We ran optB88-vdW on NbVAu (Cmmm) (remark: doubtful: it includes the strain energy of another functional's geometry) and found that its energy of mixing ΔE_mix (reference states: Nb2Au and V2Au, both in space group Fmmm) is 19.29 meV atom⁻¹.